DFT results

The (021) surface of calcium silver fluoride (CaAg3F6) (Cmmm) was studied in r²SCAN, where its ionization energy equals 6.3 eV. Within r²SCAN, the (102) chalcopyrite GaAlP2 surface is found to have an ionization energy of 5.8 eV. Within r²SCAN, the (001) surface of calcium lanthanum cobalt germanide (Ca5LaCoGe5) (P21/m) is found to have an ionization energy of 2.5 eV. The (31-2) surface of cerium zirconium nitride (CeZr2N4) (C2/m) was studied in r²SCAN, where its ionization energy equals 3.7 eV. Within r2SCAN+rVV10, the (100) Si2(CN2)N2 surface (Aea2) is found to have an ionization energy of 6.8 eV. The (150) surface of Pb5ZrTi4O15 (Cmm2) was studied in r²SCAN, where its ionization energy equals 5.6 eV. Within r2SCAN+rVV10, the (111) In2SiF6 surface (Fm-3m) is found to have an ionization energy of 6.6 eV. Within r²SCAN, the (110) Lu2Th(CN2)5 surface (Pmmm) is found to have an ionization energy of 6.2 eV.